DFT results

When Nb3Cr2 (I4/mmm) is calculated with SevenNet-l3i5 (machine-learned potential) (remark: without LO-TO splitting), the highest zone-center phonon is 253 cm-1.

When K2NaSnOF5 (I4mm) is calculated with SCAN+rVV10, the computed smallest direct gap is 3.437 eV.

When InSnSb (I4mm) is calculated with PET-OMat-S (machine-learned potential), the elastic constant C11 is 27.21 GPa, the elastic constant C12 is 32.97 GPa, the elastic constant C13 is 26.92 GPa, the elastic constant C33 is 48.19 GPa and the elastic constant C44 is 7.96 GPa.

We ran HISS on C6H8N10O10 (P-1) (6 GPa) and found that its computed band gap is 3.61 eV.